Hf6PtSn2 in P-62m was studied in r²SCAN (remark: metallic, and in good metals electrons carry most of the heat), where its bulk over shear modulus equals 2.08, its longitudinal sound speed equals 4.09 km/s, its transverse sound speed equals 2.21 km/s, its mean sound speed equals 2.47 km/s, its Debye temperature equals 265 K and its minimum lattice thermal conductivity equals 0.62 W/(m K).

Br8Cu3Pd in C2/m was studied in r2SCAN+rVV10, where its distance to the next valence band of its spin equals 0.03 eV.

Within r²SCAN, Ge4Hf4ScTa in P4/m is found to have a mean Bader basin volume (Sc) of 12.0 Å³, a mean Bader basin volume (Hf) of 16.1 Å³, a mean Bader basin volume (Ta) of 19.8 Å³ and a mean Bader basin volume (Ge) of 22.0 Å³.

Br3CuLiNa in P2_1/m was studied in r2SCAN shifted to the HSE06 gap, where its refractive index at long wavelengths equals 1.81, its electronic permittivity equals 3.28, its refractive index at 589 nm equals 1.85, its birefringence at long wavelengths equals 0.025, its birefringence at 589 nm equals 0.031 and its Abbe number equals 30.

Within r²SCAN, Cs3I6KRb2 in C2/m is found to have a r2SCAN gap without the coupling of 4.53 eV.

Ca3Sc2Ge3O12 in Ia-3d was studied in r2SCAN shifted to the HSE06 gap, where its onset of direct absorption at 10 per μm equals 6.95 eV, its direct absorption at 589 nm equals 0.00 per μm and its efficiency of an ideal solar cell 0.5 μm thick by direct absorption equals 0.0 %.

FrS2Sb in C2/c was studied in r2SCAN+rVV10, where its computed band gap equals 2.01 eV.

LiGd(CO3)2 in C2/c was studied in r²SCAN, where its nearest neighbours (C–O) equals 1.27 Å, its nearest neighbours (Li–O) equals 1.85 Å and its nearest neighbours (Gd–O) equals 2.40 Å.

Within r²SCAN, HfO6Si2 in C2/c is found to have a shear modulus of 61.9 GPa, a Young's modulus of 155 GPa, a Poisson ratio of 0.26, a density of 4.82 g/cm³, a hydrostatic bulk modulus of 105 GPa and a universal anisotropy index of 0.49.

NiZrS2 in Pnma was studied in r²SCAN, where its interband ε2 (3 eV) equals 9.5 and its interband ε2 (5 eV) equals 6.6.

Within r2SCAN shifted to the HSE06 gap, C2CdO4 in P2_1/c is found to have a refractive index at 589 nm (at 25° from c) of 1.61, a refractive index at 589 nm (along b) of 1.66 and a refractive index at 589 nm (at 58° from a) of 1.93.

GaIrMnRh in F-43m was studied in r²SCAN, where its nearest neighbours (Mn–Ir) equals 2.62 Å, its nearest neighbours (Mn–Rh) equals 2.62 Å and its nearest neighbours (Rh–Ga) equals 2.62 Å.

Within r²SCAN, K2Nb2O7Ra in I4/mmm is found to have an electrons per atom (filled shells, K 3p) of 6.0, a band centre from the valence band top (filled shells, K 3p) of -12.09 eV, an electrons per atom (filled shells, Nb 4d) of 2.6, a band centre from the valence band top (filled shells, Nb 4d) of -3.57 eV, an electrons per atom (filled shells, O 2p) of 5.0 and a band centre from the valence band top (filled shells, O 2p) of -2.18 eV.

Within r2SCAN shifted to the HSE06 gap, O6OsTaTl in Cm is found to have a refractive index at long wavelengths of 3.02, an electronic permittivity of 9.11, a refractive index at 589 nm of 2.18, a birefringence at long wavelengths of 0.866, a birefringence at 589 nm of 0.623 and an onset of direct absorption at 1 per μm of 0.99 eV.

Within r²SCAN, ClO2SbSr in Cmcm is found to have an energy of formation of -2.32 eV/atom.

Within r²SCAN, B2CrMn in Amm2 is found to have a mean Bader basin volume (Cr) of 8.7 Å³, a mean Bader basin volume (Mn) of 8.9 Å³ and a mean Bader basin volume (B) of 7.9 Å³.